Computed values

According to PBE0-D3(BJ) on r2SCAN+rVV10 geometries, the reaction Si-H + HF → Si-F + H2 of one molecule with one Si-H bond in SiN:H (Si-rich, amorphous, H content 13 at.%, model Si52N56H16) (reaction at the bond whose TS lies lowest of those examined) (remark: barely checked against measurements; the glass is a bond-switching model; probably about 0.2 eV too low, to judge by coupled cluster on molecules) has an energy barrier relative to the most stable pre-reaction complex at the bond of 1.21 eV.

At the HSE06-D3(BJ)//r2SCAN+rVV10 with a CCSD(T) cluster correction level, the reaction GeH3* + H* → GeH2* + H2(g) (elimination from an adsorbed fragment; the group's H leaves with the other site's H) at two bonded surface atoms (Ge-GeH3 and Ge-H) on otherwise H-covered Si(110) (1.25 nm² cell) (remark: not checked against measurements; may be too high, as the path was followed without spin) shows an activation energy of 2.26 eV.

According to ωB97M-V//r2SCAN+rVV10, the reaction C6H6N* + H2 → aniline + H* at a full inhibitor layer of aniline (bound by aniline + OH* → C6H6N* + H2O; 4.2 per nm²) on a-HfO2 slab with 6.7 surface OH per nm² (cell footprint 1.19 nm²) (remark: r2SCAN+rVV10 missed its lab check on layers' densities and losses; a lower path may exist; one patch of a glass that a learned potential made) has an activation barrier from the adsorbed state of 1.14 eV and an E_TS − E(separated reactants) of 1.02 eV.

According to ωB97M-V//r2SCAN+rVV10 with a CCSD(T) cluster correction, the reaction N-SiH2Cl* + NH3 → N-SiH2(NH2)* + HCl (co-reactant's ligand exchange; following N-H* + SiH2Cl2 → N-SiH2Cl* + HCl; the grafted Si is bonded to one NH of the surface) on β-Si3N4(0001) with mixed NH2 (6.0 per nm²) and NH (6.0 per nm²) termination (cell cross-section 1.50 nm² parallel to the surface) (remark: r2SCAN+rVV10 missed its lab check on barriers) has an activation energy from the adsorbed state of 0.52 eV, a saddle-point energy relative to the separated reactants of 0.24 eV, a reverse reaction barrier measured from an intermediate of 0.24 eV and an energetic span of the reaction path, desorption included (largest rise from any state to a later one) of 0.84 eV.

According to HSE06-D3(BJ)//r2SCAN+rVV10 with a CCSD(T) cluster correction, the etch step (*O)2SiF(OH) + HF(g) → (*O)2SiF2 + H2O(g) (HF replacing OH) on (0001) face of alpha-quartz SiO2 bearing 9.7 geminal silanols per square nanometer (computational cell spanning 1.44 nm² in the surface plane) (remark: r2SCAN+rVV10 missed its lab check on barriers) has an activation energy from the adsorbed state of 1.20 eV, a relative TS energy (separated reactants = 0) of 0.73 eV and a reverse activation energy relative to the adsorbed products of 0.88 eV.

At the r2SCAN+rVV10 level, the reaction Cl(g) + H* → HCl(g) (abstraction by a radical) at a surface Si atom on H-terminated Si(001)-(2×1) (cell cross-section 2.36 nm² parallel to the surface) (remark: this method missed its lab check on barriers; no saddle was found; the barrier from the intact adsorbed state is unknown; the path is probably at a poor site) shows an energy barrier measured from the start of the path of 0.00 eV and an energetic span of the reaction path, desorption included (largest rise from any state to a later one) of 0.22 eV.

According to HSE06-D3(BJ)//r2SCAN+rVV10, the reaction SiH2Cl2(g) → SiH2Cl* + Cl* (dissociative adsorption; the two halves go to the two atoms of one dimer) at whichever two nearby dimer atoms give the lowest path (bare Si and bare Si) on biaxially strained (−1.5%) clean Si(001)-(2×1) (cell cross-section 2.29 nm² parallel to the surface) (remark: r2SCAN+rVV10 missed its lab check on barriers) has an activation energy from the adsorbed state of 0.09 eV, a saddle-point energy relative to the separated reactants of -0.52 eV, a reverse activation barrier E_a(rev) of 1.96 eV and a ΔE‡_overall, largest rise from any state to a subsequent one of 0.09 eV.

According to ωB97M-V//r2SCAN+rVV10, the reaction O-H* + HfCl4 → O-HfCl3* + HCl (first ligand exchange) on hydroxylated bixbyite Y2O3(111) surface with a bridging OH density of 3.1 nm⁻² (cell cross-section 1.94 nm² parallel to the surface) (remark: r2SCAN+rVV10 missed its lab check on barriers; a barrierless path may exist; a lower path may exist; the saddle may be that of another motion) has an activation energy from the adsorbed state of 1.66 eV and a saddle-point energy relative to the separated reactants of -2.17 eV.

At the HSE06-D3(BJ)//r2SCAN+rVV10 with a CCSD(T) cluster correction level, the etch step (*Ge)3GeH + HF(g) + HF(g) → (*Ge)3GeF + HF(g) + H2(g) (HF replacing H, with a second HF as the proton's relay) on hydrogen-terminated germanium (111) with one Ge-H bond per top-layer atom (computational cell spanning 1.25 nm² in the surface plane) (remark: r2SCAN+rVV10 missed its lab check on barriers) shows an activation energy from the adsorbed state of 1.72 eV, a relative TS energy (separated reactants = 0) of 1.32 eV and a reverse activation energy relative to the adsorbed products of 1.99 eV.

At the optB88-vdW//r2SCAN+rVV10 level, the reaction MoO2Cl2 → MoOCl2* + O* on clean NiAl(110) (cell footprint 0.92 nm²) (remark: r2SCAN+rVV10 missed its lab check on barriers; a structure isn't fully relaxed; other bonds change too) shows an activation barrier from the adsorbed state of 0.71 eV.

At the optB88-vdW//r2SCAN+rVV10 level, the reaction [C4H10O3Si]H* + MoCl5 → [C4H10O3Si]MoCl4* + HCl at a full inhibitor layer of butyltrihydroxysilane (bound by Si(nBu)(OH)3 → SiC4H11O3* + ½ H2; 5.4 per nm²), less one molecule per cell, on clean W(110) (cell footprint 1.48 nm²) (remark: not checked against measurements; an unconfirmed saddle; the adsorbed precursor is ionized, so this holds only at about one per cell; the reference layer relaxed to a lower form) shows an activation barrier from the adsorbed state of 1.31 eV.

At the HSE06-D3(BJ)//r2SCAN+rVV10 level, the reaction Ta(NMe2)5 → Ta(NMe2)4* + NMe2* (Ta(NMe2)5 = pentakis(dimethylamido)tantalum) on a-Al2O3 slab with 7.2 surface OH per nm² (cell footprint 1.11 nm²) (remark: r2SCAN+rVV10 missed its lab check on barriers; a higher saddle may lie on the way; a lower path may exist; crowded by its periodic images; includes a rearrangement of the surface; one patch of a glass that a learned potential made; other bonds change too; the slab has a lower form) shows an activation barrier from the adsorbed state of 3.08 eV.

According to rev-vdW-DF2//r2SCAN+rVV10, the etch step *RuO + *F → RuOF(g) (the Ru is an adatom, and takes F from the terrace) on Ru(0001) with 1.0 F per nm² on its terrace (1.01 nm² cell) (remark: not checked against measurements; a higher saddle may lie on the way; the saddle may be that of another motion) has an activation energy of 0.33 eV.

At the optB88-vdW//r2SCAN+rVV10 level, the reaction C4H12NSi* + H2O → C4H13NOSi + H* at a full inhibitor layer of bis(dimethylamino)dimethylsilane (bound by SiMe2(NMe2)2 + H* → SiC4H12N* + C2H7N; 1.4 per nm²) on Cu2O(100) with 5.6 bridging OH per nm² (a model of copper's native oxide) (1.43 nm² cell) (remark: r2SCAN+rVV10 missed its lab check on layers' densities and losses) shows an activation barrier from the adsorbed state of 1.73 eV, an E_TS − E(separated reactants) of 1.14 eV, a reaction energy with the products still adsorbed, referenced to the separated reactants of -0.15 eV, an energy of the separated products relative to the separated reactants of 0.99 eV and a desorption energy of the gaseous by-product of 1.14 eV.

According to RPBE//r2SCAN+rVV10, the reaction C2H3O2* → CH3* + CO2 at a full inhibitor layer of acetic acid (bound by AcOH → C2H3O2* + ½ H2; 6.7 per nm²) on clean Cu(111) (cell footprint 1.48 nm²) (remark: r2SCAN+rVV10 missed its lab check on layers' densities and losses; a surface atom is also pulled from its site) has an activation barrier of 2.28 eV.

According to ωB97M-V//r2SCAN+rVV10, the ligand transfer F* + Sn(acac)2 → acac* + SnF(acac), which hands acac to the added Al atom (originally bonded to 5 F) on α-AlF3(01-12) with one extra AlF3 formula unit (simulation cell with a 1.92 nm² cross-section parallel to the surface) (remark: r2SCAN+rVV10 missed its lab check on barriers; a barrierless path may exist; a lower path may exist) has an activation energy from the adsorbed state of 0.10 eV, a transition-state energy vs. reactants at infinite separation of -0.58 eV and a reverse activation energy from the adsorbed products of 1.57 eV.

At the rev-vdW-DF2//r2SCAN+rVV10 level, the reaction O-H* + GaMe3 → O-GaMe2* + CH4 (first ligand exchange) on hydroxylated monoclinic ZrO2(-111), with 2.3 terminal OH, 2.3 bridging OH and 2.3 H2O per nm² (1.33 nm² cell) (remark: r2SCAN+rVV10 missed its lab check on barriers; other bonds change too) shows an activation energy from the adsorbed state of 0.65 eV and an energetic span of the reaction path, desorption included (largest rise from any state to a later one) of 0.65 eV.

At the rev-vdW-DF2//r2SCAN+rVV10 level, the reaction Si2H6(g) → SiH3* + SiH3* (dissociative adsorption; SiH3 goes to the P atom and SiH3 to the Si atom) at the two atoms of one dimer (bare Si and bare P) on hydrogen-passivated (2×1) reconstruction of the silicon (001) surface, outside the reaction site (cell cross-section 2.36 nm² parallel to the surface) (remark: r2SCAN+rVV10 missed its lab check on barriers) shows an activation energy from the adsorbed state of 0.51 eV, a saddle-point energy relative to the separated reactants of 0.09 eV, a reverse activation barrier E_a(rev) of 0.99 eV and a ΔE‡_overall, largest rise from any state to a subsequent one of 0.51 eV.

At the r2SCAN+rVV10 level, the reaction Bi (adatom) + P (top layer) → Bi (top layer) + P (adatom) (an adatom's exchange into the top layer) on clean InP(110) (1.47 nm² cell) (remark: not checked against measurements; a lower path may exist) shows an activation energy of 1.44 eV and a reverse activation barrier E_a(rev) of 0.84 eV.

At the RPBE//r2SCAN+rVV10 level, the reaction RuCp2 → Ru(C5H5)* + C5H5* (dissociative adsorption) on clean Pt(111) (cell cross-section 1.07 nm² parallel to the surface) (remark: r2SCAN+rVV10 missed its lab check on barriers; a higher saddle may lie on the way; its electronic state is in doubt; the saddle covers only a later part of the step) shows an energy barrier measured from the start of the path of 0.22 eV, a saddle-point energy relative to the separated reactants of 1.10 eV, a reverse activation barrier E_a(rev) of 0.91 eV and a ΔE‡_overall, largest rise from any state to a subsequent one of 1.10 eV.

According to RPBE//r2SCAN+rVV10, the etch step *ZnCl + HCl(g) → *ZnCl-Cl + H (on 1 O) (HCl splitting its H-Cl bond; once the site has reacted with 1 HCl) on unpassivated surface of amorphous InGaZnO4 (at a site with one Zn that starts bonded to O at 1.96, O at 1.97, O at 2.05 and Cl at 2.30 Å, 1.16 nm² cell) (remark: not checked against measurements; a barrierless path may exist; one patch of a glass that a learned potential made; the reference surface relaxed to a lower form) has an activation energy from the adsorbed state of 0.17 eV, a relative TS energy (separated reactants = 0) of 0.13 eV and a backward barrier of 0.57 eV.

According to r2SCAN+rVV10, the etch step XeF2(g) → F (on 3 Ag) + XeF (on 2 Ag) (XeF2 breaking its Xe-F bond) on clean Ag(111) (simulation cell with a 1.15 nm² cross-section parallel to the surface) (remark: not checked against measurements; no saddle was found) has an energy barrier from the start of the reaction path of 0.00 eV.

According to r2SCAN+rVV10, the reaction SiH3CH3(g) → SiH2CH3* + H* (dissociative adsorption) at the two atoms of one dimer (bare Si and bare Si) on clean Si0.25Ge0.75(001)-2×1 (2.51 nm² cell) (remark: this method missed its lab check on barriers; one random arrangement of the alloy) has an activation energy from the adsorbed state of 0.29 eV, a saddle-point energy relative to the separated reactants of -0.26 eV, a reverse activation barrier E_a(rev) of 2.02 eV and a ΔE‡_overall, largest rise from any state to a subsequent one of 0.29 eV.

At the rev-vdW-DF2 on r2SCAN+rVV10 geometries level, the reaction Si-O + H2O → Si-OH + H-O of one molecule with one Si-O bond in amorphous CaMgSi2O6 (mean over 3 typical bonds) (remark: barely checked against measurements; a learned potential made the glass; probably about 0.2 eV too low, to judge by coupled cluster on molecules; the search is unsure in glasses with a metal; at some sites the attacked bond doesn't fully break; includes the molecule's move from another atom, where it may react more easily; at some sites a higher saddle may lie on the way) shows an energy barrier relative to the most stable pre-reaction complex at the bond of 1.13 eV.